Simulation summary

Crystal & Symmetry & Theory & Result \\
\hline
LiBaBiCl6 & P312 & r2SCAN shifted to the HSE06 gap with spin–orbit coupling & refractive index at long wavelengths 1.88; electronic permittivity 3.54; refractive index at 589 nm 1.95; birefringence at long wavelengths 0.024; birefringence at 589 nm 0.028; Abbe number 16 \\
Rb2Hg3UBr6 & C2/m & r2SCAN+rVV10 & site moments (U) 1.95 μB \\
LiScSi2O6 & P21/c & r²SCAN & mean Bader basin volume (Li) 3.5 Å³; mean Bader basin volume (Sc) 8.3 Å³; mean Bader basin volume (Si) 2.7 Å³; mean Bader basin volume (O) 15.5 Å³ \\
Sr2AuIn3 & Fmmm & r²SCAN & mean Bader charge (Sr) 1.37 e; mean Bader charge (Au) -1.25 e; mean Bader charge (In) -0.50 e \\
LiPu2Cl8 & C2/m & r2SCAN+rVV10 & formation energy -2.3 eV/atom \\
NbRuGe & Ima2 & r²SCAN & plasma frequency 1.97 eV; rms Fermi velocity 1.98 ×10⁵ m/s; resistivity times mean free path 26.3 ×10⁻¹⁶ Ω m²; lowest plasma frequency 1.29 eV; highest plasma frequency 2.68 eV; resistivity times mean free path along best axis 14.3 ×10⁻¹⁶ Ω m² \\
Sc3Ni6Zn2 & Im-3m & r²SCAN & field gradient Vzz (Sc) 1.24 ×10²¹ V/m²; field gradient's asymmetry (Sc) 0.00; quadrupole coupling size (Sc) 6.58 MHz; highest NQR line (Sc) 1.41 MHz; field gradient Vzz (Ni) -3.86 ×10²¹ V/m²; field gradient's asymmetry (Ni) 0.74 \\
Th3AmO8 & R-3m & r²SCAN & calculated band gap 0.4 eV \\
Sc12IrIn3 & P4/mmm & r²SCAN & states at Fermi level with spin-orbit coupling 0.79 per eV per atom \\
Y2Zn7Ga & P-4m2 & r²SCAN & width of hyperbolic range 0.00 eV; mean interband ε2 from 800 to 2500 nm 29 \\
TiI3Br & P21/m & r2SCAN+rVV10 & electrons per atom (filled shells, Ti 3d) 2.7; band centre from the valence band top (filled shells, Ti 3d) -1.92 eV; electrons per atom (filled shells, I 5p) 5.2; band centre from the valence band top (filled shells, I 5p) -1.46 eV; electrons per atom (filled shells, Br 4p) 5.3; band centre from the valence band top (filled shells, Br 4p) -2.27 eV \\
Ta7Mn6 & R-3m & r²SCAN & states at the Fermi level per eV per atom of its element (Ta 5d) 0.71; states at the Fermi level per eV per atom of its element (Mn 3d) 0.70 \\